Calculated properties

SnTe2Se in Cmcm by r2SCAN+rVV10 → computed band gap 0.0 eV
Y2AuSe in Cmcm by r²SCAN → states at Fermi level with spin-orbit coupling 0.46 per eV per atom
BaTa6O16 in Amm2 by r²SCAN → distance to the next valence band 0.12 eV
Sr3Pd3Ga in C2/m by r²SCAN → formation energy -0.7 eV/atom
Zr2ZnN in R-3m by r²SCAN → reflectance (450 nm) 47 %, reflectance (550 nm) 58 %, reflectance (633 nm) 57 %, reflectance (650 nm) 56 %
MgCd2S3 in Imm2 by r²SCAN → electron density of states mass 0.22 m_e, effective density of conduction states at 300 K 2.5e+18 per cm³, distance to the next conduction band 2.68 eV, hole mass 0.97 m_e, hole density of states mass 1.6 m_e, effective density of valence states at 300 K 5.2e+19 per cm³
Cd3Te2S in P3m1 by r2SCAN+rVV10 → mean Bader charge (Cd) 0.71 e, mean Bader charge (Te) -0.60 e, mean Bader charge (S) -0.93 e
CaZnAs in C2/m by r²SCAN → energy above hull 80 meV/atom, cohesive energy 3.04 eV/atom, density 4.41 g/cm³